Crystal	Symmetry	Case	Theory	Remark	Change in net magnetic moment per vacancy [Bohr magnetons]
InZr4Te8	R-3m	neutral Te vacancy	r2SCAN+rVV10	-	0.00
CsNdW₂O₈	C2/c	neutral W-site vacancy (V_W)	DFT (r2SCAN)	4f moments left out	0.00
LiHoW₂O₈	C2/c	neutral W-site vacancy (V_W)	DFT (r2SCAN)	4f moments left out	0.00
tetragonal TlInTe₂	-	neutral In-site vacancy (V_In)	r2SCAN+rVV10	unsure	0.00
Na3Sr2TaO6	C2/m	neutral O vacancy	DFT (r2SCAN)	-	0.00
K2Pt3SnSe6	R-3m	neutral Se vacancy	r2SCAN+rVV10	-	0.00
Pb₂Mg(BO₃)₂	C2/m	neutral O-site vacancy (V_O)	DFT (r2SCAN)	-	0.00
YAgTe₂	P4̄2₁m	neutral Ag-site vacancy (V_Ag)	DFT (r2SCAN)	-	0.00
IrCuB	Fdd2	neutral Cu-site vacancy (V_Cu)	DFT (r2SCAN)	-	0.00
Mg3CdS4	P-43m	neutral S vacancy	DFT (r2SCAN)	-	0.00
NbNi₂Ir	Pmmn	neutral Nb-site vacancy (V_Nb)	DFT (r2SCAN)	-	0.00
InAlSb2	P-4m2	neutral In vacancy	r2SCAN+rVV10	-	0.00